Simulation summary

NbSn<sub>16</sub>Ca<sub>7</sub>O<sub>32</sub> (Cm) | hybrid DFT (HSE06) | computed band gap 1.2 eV
Y<sub>2</sub>PbI<sub>2</sub> (R-3m) | r2SCAN+rVV10 | bulk modulus 25 GPa
Ni<sub>4</sub>Ti<sub>4</sub>Ge<sub>7</sub> (I4/mmm) | DFT (r2SCAN) | formation energy -0.5 eV/atom
Sc32OsSb31 (Im-3m) | DFT (PBEsol) | computed band gap 0.0 eV
BeHg<sub>15</sub>Cu<sub>32</sub>O<sub>64</sub> (I-4) | r2SCAN+U | formation energy -0.5 eV/atom
In<sub>3</sub>CuSb<sub>2</sub>Te<sub>2</sub> (P-4m2), (001) face | HSE06, as a correction to r2SCAN+rVV10 | ionisation energy by HSE06 5.14 eV | electron affinity by HSE06 at the most stable face 4.42 eV
Ba3CaP2Br2 (Cm) | DFT (r2SCAN) | bulk modulus 28 GPa
ZnC<sub>6</sub>O<sub>3</sub>NH<sub>14</sub>Cl (P-1) | r2SCAN+rVV10 | formation energy -0.5 eV/atom
AlFe (P4/mmm) | DFT (r2SCAN) | bulk modulus 141 GPa; vs experiment: AlFe (B2, Pm-3m): bulk modulus = 152 GPa
Rh<sub>5</sub>Sr<sub>2</sub>B<sub>4</sub> (Fmmm), (001) face, slab: large | RPBE | adsorption energy of H by RPBE -0.81 eV | adsorption energy of S by RPBE -2.27 eV | adsorption energy of H less that of S by RPBE 1.46 eV
In<sub>4</sub>GeS<sub>4</sub> (Pa-3) | r2SCAN, averaged at 300 K, over all directions | mean hole mass 1.34 mₑ
ScCrB4 (Pbam) | DFT (r2SCAN) | shear modulus 215 GPa | Young's modulus 485 GPa
Zr<sub>2</sub>O (P312) | RPBE (remark: −0.84 eV on another face) | adsorption energy of H by RPBE -1.10 eV
AlN, (10-10) face | DD-RSH-CAM, as a correction to r2SCAN | electron affinity by DD-RSH-CAM 0.75 eV | ionisation energy by DD-RSH-CAM at the most stable face 7.23 eV; vs experiment: AlN (P63mc): ionisation energy = 9.5 eV (air-exposed epitaxial film, unchanged after sputter and anneal, synchrotron ARUPS); AlN (wurtzite, P63mc): electron affinity = 1.9 eV (298 K)
Ni<sub>7</sub>Ti<sub>3</sub> (C2/m), (510) face | RPBE (remark: on (510)) | barrier to splitting gaseous H2 in RPBE 0.00 eV
BiLaOS<sub>2</sub> (P4/nmm), H at an interstitial site | a hydrogen-like model (on r2SCAN+rVV10's band mass) (remark: a hydrogen-like estimate) | defect's deepest level, from the nearer band edge 0.00 eV | defect's donor level, below the conduction-band bottom 0.00 eV